Computed values

Calculations on C substituting for O in Y$_{3}$Al$_{5}$O$_{12}$ garnet with DFT-HSE06 (remark: this charge state isn't settled) yield a r$_{min}$(C–O), charge state q = +6 of 1.24 Å and a C displacement from the ideal lattice site, charge state +6 of 2.64 Å.